At the AFQMC on cohesion (with the RPA's size correction) level, AgGa2AsSe2 (space group I-4m2, #119) shows a cohesive energy by AFQMC of 3.31 eV per atom and a share of the cohesive energy that comes from correlation of 46 %.
At the AFQMC on cohesion (with the RPA's size correction) level, AlSiCN (space group P3m1, #156) shows a cohesive energy by AFQMC of 6.128 eV per atom and a share of the cohesive energy that comes from correlation of 32 %.
According to AFQMC on cohesion (with the RPA's size correction), AuPO4 (space group C2/c, #15) has a cohesive energy by AFQMC of 4.364 eV per atom and a share of the cohesive energy that comes from correlation of 50 %.
According to AFQMC on cohesion (with the RPA's size correction), NaAl(PO4)F (space group C2/c) has a cohesive energy by AFQMC of 5.47 eV per atom and a share of the cohesive energy that comes from correlation of 32 %.